Computed values

PBEsol (partly with r²SCAN force constants) + T-matrix and Boltzmann transport gives oxygen vacancies in rock-salt magnesia (neutral charge state, defect density 1×10²⁰ cm⁻³) (remark: the same calculation in r2SCAN missed its lab check; the change in the bonds probably reaches beyond the atoms calculated; a lower structure may have been missed; this charge state may not be the stable one) a κL (300 K, boundary MFP 20 nm) of 18.7 W m⁻¹ K⁻¹, a κL (300 K, boundary MFP 100 nm) of 30.7 W m⁻¹ K⁻¹ and a κL (300 K, boundary MFP 1000 nm) of 41.5 W m⁻¹ K⁻¹.
HSE06 (partly with r²SCAN force constants) + T-matrix and Boltzmann transport gives a substitutional carbon impurity at the gallium site in zinc-blende gallium(III) arsenide (F-43m, #216) (charge state q = 0, spin S = 1/2) (remark: the same calculation in r2SCAN missed its lab check; leaves out scattering by the defect's spin or reorientation; the change in the bonds probably reaches beyond the atoms calculated; from a small supercell, whose images affect the defect strongly) a phononic thermal conductivity at room temperature with 1 × 10¹⁷ defects per cubic centimeter of 46.2 W m⁻¹ K⁻¹, a lattice thermal conductivity κL (300 K, 1e18 defects/cm³) of 45.8 W m⁻¹ K⁻¹, a 300 K lattice thermal conductivity at a defect density of 1E19 cm-3 of 42.8 W m⁻¹ K⁻¹, a phononic thermal conductivity at room temperature with 1 × 10²⁰ defects per cubic centimeter of 28.6 W m⁻¹ K⁻¹ and a κph (T = 300 K, n_def = 1 × 10²¹ cm⁻³) of 11.4 W m⁻¹ K⁻¹.